{"compound": "WTe2", "space_group": "Pnma", "method": "DFT-PBE", "magnetic moment [μB per atom]": 0.00}
{"compound": "CaMnRuSi2", "space_group": "P4/nmm", "method": "DFT-r2SCAN", "computed band gap [eV]": 0.00}